Within transition-state theory on HSE06-D3(BJ)//r²SCAN+rVV10, HfCl4 adsorbed on a full inhibitor layer of butanethiol (bound by BuSH + OH* → C4H9S* + H2O; 3.8 per nm²), less one molecule per cell, on hydroxylated monoclinic HfO2(-111), with 2.3 terminal OH and 2.3 bridging OH per nm² (1.31 nm² cell) (remark: not checked against measurements; with estimated vibrations) is found to have an Arrhenius parameter E_a of molecular desorption at 250 °C of 2.28 eV, a common logarithm of k_des in s⁻¹ for the molecularly adsorbed species leaving intact at 150 °C of -8.7, a common logarithm of k_des in s⁻¹ for the molecularly adsorbed species leaving intact at 250 °C of -3.5 and a common logarithm of k_des in s⁻¹ for the molecularly adsorbed species leaving intact at 350 °C of 0.0.